tetragonal CuRh₂O₄ by r2SCAN -> shear modulus 48 GPa, Young's modulus 132 GPa
Hf₃GeN (Cmcm, #63), S interstitial by r2SCAN (remark: with one N atom pushed out of its site, with the framework broken) -> binding energy of one added S atom -0.36 eV
Sr₂₆ScO₂₇ (Fm-3m, #225) by r2SCAN -> density 5.03 g/cm³, energy above competing phases 25 meV/atom, cohesive energy 5.33 eV/atom, states at Fermi level 0.10 per eV per atom
alpha-PbO (P4/nmm) by vdW-DF-cx -> calculated band gap 1.19 eV; vs lab value: band gap 1.92 eV (α-PbO litharge, tetragonal)
Ti3N (R-3c) by LDA -> shear modulus 86 GPa, Young's modulus 222 GPa
Nb₄WSi₃ (I4/mcm, #140) by r2SCAN -> bulk modulus 220 GPa
MoTe₇S₁₆ (R-3m, #166) by HSE06+D3 -> largest atomic moment 1.54 μB, magnetisation 0.04 T
LiBiS₂ (R-3m, #166), (0001) surface by r2SCAN -> surface energy 0.32 J/m2